Computed values

Crystal, Symmetry, System, Method, Largest span of ¹¹⁹Sn's shielding [ppm]
tetragonal Ag₂BeS₄Sn, "I4̄, #82", element: Sn, "GIPAW in r2SCAN-L, on the structure from r2SCAN", 2